Simulation summary

Calculations on gaseous Mo(NtBu) (name: (tert-butylimido)molybdenum) with PBE0-D3(BJ)//ωB97X-D3(BJ) (remark: not checked against measurements; a ground state's spin is unsure; this method's vertical and adiabatic electronic energies are in an impossible order, so at least one is poor) yield an EA_ad of 0.86 eV.

Calculations on gaseous ScCl(NEt2) (name: chloro(diethylamido)scandium) with ωB97M-V//ωB97X-D3(BJ) (remark: not checked against measurements) yield an adiabatic EA (anion rearranges during geometry optimization) of 0.85 eV.

With r2SCAN-D4//ωB97X-D3(BJ), we obtain for gaseous MoCp2 (name: bis(cyclopentadienyl)molybdenum) an EA_ad of 0.50 eV.

Calculations on gaseous ZrH (name: zirconium monohydride) with CCSD(T)//ωB97X-D3(BJ) (remark: a ground state's spin is unsure) yield an EA_ad of 0.94 eV.

With ωB97M-V//ωB97X-D3(BJ), we obtain for gaseous YEt(NH2) (name: amido(ethyl)yttrium) (remark: not checked against measurements) an EA_ad of 0.83 eV.

Calculations on gaseous InMe2(iPr-amd) (name: (N,N'-diisopropylacetamidinato)dimethylindium) with ωB97M-V//ωB97X-D3(BJ) (remark: not checked against measurements; the ion is at best metastable) yield an adiabatic EA (anion rearranges during geometry optimization) of -0.16 eV and an anion vertical detachment energy (after anion rearrangement) of 1.75 eV.

With CCSD(T)//ωB97X-D3(BJ), we obtain for gaseous CoMe(CO)3 (name: tricarbonyl(methyl)cobalt) (remark: not checked against measurements; a ground state's spin is unsure; spin-contaminated) an EA_ad of 1.41 eV.

With ωB97M-V//ωB97X-D3(BJ), we obtain for gaseous La(NH2)(OEt) (name: amido(ethoxo)lanthanum) (remark: not checked against measurements) an EA_ad of 0.63 eV.

Calculations on gaseous SiF2(iPr-amd) (name: (N,N'-diisopropylacetamidinato)difluorosilicon) with ωB97M-V//ωB97X-D3(BJ) (remark: not checked against measurements) yield an adiabatic EA (anion rearranges during geometry optimization) of 1.90 eV.